Calculated properties

PET-OMat-S (machine-learned potential) run on PtSeTe (space group #156), Se_{Te}^0, supercell size: 27 atoms, reference: pure elements finished: formation energy = 0.08 eV
PBEsol run on Li2VAlO4 (100) (space group #59), 8.1 Å slab finished: electron affinity χ = 2.37 eV
PET-OMAD-S (machine-learned potential) run on In2GaAs2Sb (space group P3m1) finished: mean atomic volume = 28.4 A^3/atom
PBEsol run on InBP2 (11-20) (space group #160), 5.5 Å slab (remark: doubtful: it includes the strain energy of another functional's geometry) finished: γ_surf = 0.20 J m-2
PBEsol run on Mg6SeSTe4 (space group C2/m) finished: theoretical density = 4.538 g/cm³, mean NN distance = 2.757 angstrom, a-axis lattice constant = 7.002 angstrom, lattice parameter b = 12.18 angstrom, unit-cell edge length c = 6.998 angstrom, conventional unit-cell parameter β = 109.8 °
r²SCAN run on ZnCdAl4Se8 (space group C2) finished: formation energy from the elements = -0.98 eV atom⁻¹
rev-vdW-DF2 run on MoSeTe (space group #187), V_{Te}^0, 24-atom supercell finished: mean outward displacement of first-shell atoms from the defect site = -0.096 angstrom, max. displacement of host atoms = 0.127 angstrom
HSE06@PBE run on CdCl2-type magnesium chloride finished: calculated Eg = 6.96 eV [experiment: band gap = 9.2 eV]
rigid-ion Morse (force field) run on ZrTiO4 (space group C2/m) finished: mean atomic volume = 12.8 A^3/atom
HSE03 run on Ga6P5As (space group #8), V_{Ga}^0 (site 6 of 6), 36-atom supercell (remark: doubtful) finished: total spin magnetic moment of the cell = 1 Bohr magnetons
PBE run on Bi2FeAlO6 (space group #146), Cd_{Bi} (site 2 of 2), substitution level 1/6 finished: total spin magnetic moment of the cell = 12 Bohr magnetons, max. atomic spin moment ms = 3.963 Bohr magnetons
r²SCAN run on GeSi2C2Sn (100) (space group #119), 5.2 Å slab (remark: doubtful: the cells may differ in a second way, such as a distortion that only some of them made, so their differences needn't come from the stated change) finished: γ_surf = 1.55 J m-2
HSE06 run on Ga3P2Sb (010) (space group #44), 6.1 Å slab finished: electron affinity χ = 4.60 eV
PBEsol run on YPdGe (space group F-43m), (110) surface, 6.8 Å film finished: WF = 3.60 eV
PBE run on Ta2NbSi6 (001) (space group #21), 13.2 Å slab finished: electronic DOS in a window of about ±0.2 eV centered on the Fermi energy = 0.678 states/eV per atom
PBE run on Mg3ZnS4 (space group Cm) finished: mean atomic volume = 22.3 A^3/atom
r²SCAN run on Pd2GeSi (010) (space group #26), 12.6 Å slab (remark: doubtful) finished: electronic DOS in a window of about ±0.2 eV centered on the Fermi energy = 0.371 states/eV per atom
r²SCAN run on δ-Pd2Al3, Cd_{Al} (6-fold site), substitution level 1/18 finished: substitutional energy = 1.36 eV
rev-vdW-DF2 run on ScNbC2 (11-20) (space group #166), 9.6 Å slab (remark: doubtful: it includes the strain energy of another functional's geometry) finished: γ_surf = 3.21 J m-2
PET-MAD-S 1.6 (machine-learned potential) run on In2Al2GaAs5 (space group C2) finished: formation energy from the elements = -0.48 eV atom⁻¹
r²SCAN run on CoCu2 (110) (space group #12), 4.7 Å slab finished: electronic DOS in a window of about ±0.2 eV centered on the Fermi energy = 0.510 states/eV per atom, spin polarization P close to the Fermi level = -35.44 %, max. atomic spin moment ms = 2.055 Bohr magnetons
rev-vdW-DF2 run on SnGe3AsS2Cl (space group #6) finished: mean atomic volume = 23.6 A^3/atom
GLLB-SC run on W2SSe2Te (space group Cm), sheet, 1 layer finished: hole conductivity effective mass (directional harmonic mean) = 0.474 mₑ
PBE run on LiHS (lithium hydrosulfide) (space group #54), V_{H}^0 (site 2 of 2), supercell size: 48 atoms, reference: pure elements finished: formation energy = 1.60 eV
PBE run on Cs3K9Zn2Se8 (space group #8) finished: theoretical density = 3.205 g/cm³, mean NN distance = 3.002 angstrom, a-axis lattice constant = 17.64 angstrom, lattice parameter b = 10.83 angstrom, unit-cell edge length c = 8.204 angstrom, conventional unit-cell parameter β = 90.86 °
HSE06@PBE run on Ga2AlAsSb2 (100) (space group #44), 8.6 Å slab finished: valence band maximum below the vacuum level = 4.99 eV
PBEsol+D3(BJ) run on BiSbTe3 (space group P-1), neutral Te vacancy (next to 3 Bi and 3 Sb), 30-atom cell, from the pure elements (remark: doubtful: it includes the strain energy of another functional's geometry) finished: formation energy = 2.24 eV
PBE run on SnGe2N4 (space group #74), V_{Ge}^0 (6-fold site), 28-atom supercell (remark: doubtful: the moment doesn't fit the electron count, so bands are partly filled on this k-mesh) finished: calculated ε(lowest unoccupied) − ε(highest occupied) = 0.000 eV
PBEsol run on RuP (ruthenium monophosphide) (space group #62), (100) surface plane, 11.0 Å slab finished: electronic DOS in a window of about ±0.2 eV centered on the Fermi energy = 0.711 states/eV per atom
rSCAN run on wurtzite CuCl (space group P63mc), (11-20) surface, 9.3 Å film finished: valence band maximum below the vacuum level = 5.41 eV
optB88-vdW run on ScAl2As3 (space group #187), Pb_{Al}, dopant: Pb, 25% finished: electronic DOS in a window of about ±0.4 eV centered on the Fermi energy = 0.386 states/eV per atom
PBE+D3(BJ) run on Ga2TeSe (space group #160), two-dimensional structure, thickness 1 layer (remark: doubtful) finished: electron affinity χ = 3.82 eV